La-Ir-Rh-Au compound La2IrRhAu (#6); r2SCAN+SOC (remark: doubtful: it includes the strain energy of another functional's geometry); energy of mixing from La2Rh2Au and La2Ir2Au in the Cmmm structure 4.049 meV/atom
La-Ir-Rh-Au compound La4Ir3RhAu2 (#8); BLYP (remark: doubtful: it includes the strain energy of another functional's geometry); energy of mixing from La2Rh2Au and La2Ir2Au in the Cmmm structure -1.903 meV/atom